{"compound": "GaN", "system": "lithium-iron pair (Li_Ga–Fe_Ga), charge +1, spin 3, about Cs symmetry, nucleus: Ga with 4 N at 1.93 to 1.96 Å, 3.2 Å from the atom with the most spin, mean of 2 alike, the lower in isotropic coupling's size of 2 such", "method": "DD-PBE0 on HSE06 geometries", "remark": "may be spin-contaminated", "quadrupole coupling eQVzz/h of ⁶⁹Ga [MHz]": 13.9, "net spin on the atom (in its Voronoi cell) [electrons]": 0.007}
{"compound": "β-Ga2O3", "space_group": "C2/m", "system": "lithium-carbon pair (Li_Ga–C_O), charge +1, spin 1/2, on the Ga site with 6 O at a mean 2.00 Å and the O site with 4 Ga at a mean 2.01 Å, about Cs symmetry, nucleus: Ga with 3 O at 1.83 to 1.84 Å and 1 C at 2.01 Å, 2.01 Å from the atom with the most spin", "method": "HSE", "remark": "this charge is never the stable one", "quadrupole coupling eQVzz/h of ⁶⁹Ga [MHz]": -24.1, "field-gradient asymmetry η": 0.09, "net spin on the atom (in its Voronoi cell) [electrons]": 0.035, "net s spin on the atom (in its PAW sphere) [electrons]": 0.020, "net p spin on the atom (in its PAW sphere) [electrons]": 0.020, "net d spin on the atom (in its PAW sphere) [electrons]": 0.007}